Computed values

crystal; symmetry; functional; result
La4BiTe3; Cmmm, No. 65; r²SCAN+rVV10; "interband ε2 at 0.5 eV 6.0; interband ε2 at 0.75 eV 2.0; interband ε2 at 1 eV 1.4; interband ε2 at 1.25 eV 1.8; interband ε2 at 1.5 eV 2.1; interband ε2 at 2 eV 4.8"
YPt2Sn2; P4/nmm; DFT-r2SCAN; "interband ε2 at 3 eV 11; interband ε2 at 5 eV 7.5"